Calculated properties

Within LDA, A15 V3Pt (+1.6% biaxial strain in the (001) plane) is found to have a near-Fermi-level density of states (DOS, window half-width ≈ 0.2 eV) of 1.418 states/eV per atom, an energy difference ΔE with respect to the unstrained lattice of 9.799 meV per atom and an average in-plane normal stress (+ tensile, − compressive) of 7.334 GPa.

Within HSE06, MoNb6In (Pm-3) (remark: doubtful) is found to have a near-Fermi-level density of states (DOS, window half-width ≈ 0.2 eV) of 0.542 states/eV per atom.

Within HSE06, Y2RuNiZn (Imm2) is found to have a near-Fermi-level density of states (DOS, window half-width ≈ 0.2 eV) of 0.459 states/eV per atom.

CoPtSe4 (P2/m) (+1.5% uniaxial strain along [010]) was studied in SG4, where its near-Fermi-level density of states (DOS, window half-width ≈ 0.2 eV) equals 0.342 states/eV per atom.

Within r2SCAN, ZrTaSi (P4/nmm) is found to have a near-Fermi-level density of states (DOS, window half-width ≈ 0.2 eV) of 0.405 states/eV per atom, a Drude plasma energy ħω_p averaged over directions of 4.210 eV, a basal-plane Drude plasma energy ħω_p of 4.777 eV, an intraband plasma frequency ωp (E ∥ c) of 2.741 eV, a direction-averaged ρλ of 16.84 10⁻¹⁶ Ω m² and a resistivity–mean free path product in the basal plane of 13.71 10⁻¹⁶ Ω m².

IrPd2Al4 (Cmmm) was studied in WC, where its near-Fermi-level density of states (DOS, window half-width ≈ 0.2 eV) equals 0.294 states/eV per atom.

Within AM05, AgCoZnGa (F-43m) (on the lattice of IrCoZnGa) is found to have a near-Fermi-level density of states (DOS, window half-width ≈ 0.2 eV) of 0.596 states/eV per atom, an average electron speed at the Fermi level of 5.133 10⁵ m/s, a spin polarisation in the vicinity of the Fermi level of -15.62 % and a largest on-site spin moment of 0.347 μB.

LaPtSn (P-6m2) (-1.2% biaxial strain in the (11-20) plane) was studied in HSEsol, where its near-Fermi-level density of states (DOS, window half-width ≈ 0.2 eV) equals 0.311 states/eV per atom, its average electron speed at the Fermi level equals 6.230 10⁵ m/s, its energy difference ΔE with respect to the unstrained lattice equals 1.662 meV per atom and its average in-plane normal stress (+ tensile, − compressive) equals -1.020 GPa.

Within r²SCAN+D3(BJ), La2InGe (P4/mmm) is found to have a near-Fermi-level density of states (DOS, window half-width ≈ 0.2 eV) of 0.627 states/eV per atom and an average electron speed at the Fermi level of 4.093 10⁵ m/s.

RuIr2Ag (P3m1) was studied in r2SCAN, where its near-Fermi-level density of states (DOS, window half-width ≈ 0.2 eV) equals 1.124 states/eV per atom and its average electron speed at the Fermi level equals 3.519 10⁵ m/s.

Within r2SCAN, V2Pt3Zn (P4/mmm) is found to have a near-Fermi-level density of states (DOS, window half-width ≈ 0.2 eV) of 0.569 states/eV per atom.

Within HSE06, LuO3 (Cmcm) (+2% biaxial strain in the (001) plane) is found to have a near-Fermi-level density of states (DOS, window half-width ≈ 0.2 eV) of 0.303 states/eV per atom, an energy difference ΔE with respect to the unstrained lattice of 4.866 meV per atom and an average in-plane normal stress (+ tensile, − compressive) of 3.312 GPa.

CrFeCoSi (F-43m) was studied in MGGAC, where its near-Fermi-level density of states (DOS, window half-width ≈ 0.2 eV) equals 0.556 states/eV per atom, its average electron speed at the Fermi level equals 1.850 10⁵ m/s, its spin polarisation in the vicinity of the Fermi level equals 99.93 % and its largest on-site spin moment equals 2.146 μB.

Within SOGGA11, Y2Ta2GeSi (P4mm) is found to have a near-Fermi-level density of states (DOS, window half-width ≈ 0.2 eV) of 0.998 states/eV per atom.

CaNiCu2 (R3m) was studied in SOGGA, where its near-Fermi-level density of states (DOS, window half-width ≈ 0.2 eV) equals 0.449 states/eV per atom and its average electron speed at the Fermi level equals 5.567 10⁵ m/s.

NbWSiC3 (P3m1) (+0.8% biaxial strain in the (10-10) plane) was studied in PBEsol, where its near-Fermi-level density of states (DOS, window half-width ≈ 0.2 eV) equals 0.445 states/eV per atom, its energy difference ΔE with respect to the unstrained lattice equals 2.143 meV per atom and its average in-plane normal stress (+ tensile, − compressive) equals 3.476 GPa.